Simulation summary

Q: What does r2SCAN+rVV10 shifted to the HSE06 gap give for FrAu3S2 in P-3m1, trigonal?
A: The zero-frequency electronic refractive index is 2.42, the high-frequency dielectric constant is 5.86, the real part of the complex refractive index at 589 nm is 2.60, the zero-frequency electronic birefringence Δn(0) is 0.218, the birefringence at a wavelength of 589 nm is 0.304 and the Abbe number is 9.2.